Simulation summary

When CsLiSe (P-6m2) (lattice parameters set to CsLiS values) is calculated with DFT (r2SCAN), the mean nearest-neighbor separation is 2.841 angstrom and the average nearest-neighbor distance at the 3-coordinate Se site is 2.456 angstrom. When VSi$_{2}$ (Fddd) (biaxially strained by -1.5% in the (100) plane, cell otherwise fixed) is calculated with r2SCAN+rVV10, the density of states N(E) averaged over approximately E$_{F}$ ± 0.2 eV is 0.429 states/eV per atom, the ΔE vs. the undeformed cell is 8.831 meV/atom and the average in-plane stress (tensile positive) is -7.885 GPa. When BaPt$_{2}$As (I-42d) (-3% strain along the [110] axis, no transverse cell relaxation) is calculated with HISS (remark: doubtful), the ΔE vs. the undeformed cell is 6.639 meV/atom. When Ba$_{3}$S$_{2}$Se (P-3m1) is calculated with revTPSS, the volume per atom is 34.1 Å³ per atom.